First-principles data

[r2SCAN with half a core hole] low-density a-InGaZnO4 (ρ = 5.24 g/cm³), O atom (of a hydroxyl; neighbours Ga at 1.89 Å (which has 4 O), Zn at 2.02 Å (4 O); H at 0.973 Å; 0.97 Å from the defect) at interstitial H (charge +1; as a hydroxyl; nearest metals Ga at 2.4 Å, Zn at 2.5 Å, Ga at 2.7 Å, Ga at 3.4 Å and Zn at 3.5 Å), 1 eV smearing, energy calibration from the experimental ZnO peak position (remark: such values missed their lab check; a learned potential made the glass): onset of the O K-edge absorption (where the cross-section reaches 0.25 Mb) = 534.09 eV, centroid of the O K-edge absorption (over 528 to 548 eV) = 540.14 eV, peak energy of the O K-edge absorption (1st of 2 peaks) = 539.6 eV, peak energy of the O K-edge absorption (2nd of 2 peaks) = 545.6 eV